First-principles data

At the HSE06 hybrid DFT level, a F–N defect pair (F_O–N_O) in theta-alumina (C2/m) (charge +1, spin 1/2, on the O site with 3 Al at a mean 1.83 Å and the O site with 3 Al at a mean 1.79 Å, about C1 symmetry, nucleus: Al with 3 O at 1.75 to 1.79 Å and 1 N at 1.84 Å, 1.84 Å from the atom with the most spin) (remark: the isotropic part lacks core polarization) shows an a_iso(²⁷Al) of -32.6 MHz and a ²⁷Al dipolar hyperfine coupling b (A∥ = a_iso + 2b) of 0.78 MHz.

According to HSE06 hybrid DFT, Hf on Al's site next to Y on Al's site in wurtzite AlN (P63mc) (charge 0, spin 1/2, about C1 symmetry, nucleus: Al with 4 N at 1.85 to 1.92 Å, 3.07 Å from the atom with the most spin) (remark: the isotropic part lacks core polarization) has an a_iso(²⁷Al) of 3.94 MHz and a ²⁷Al dipolar hyperfine coupling b (A∥ = a_iso + 2b) of 5.54 MHz.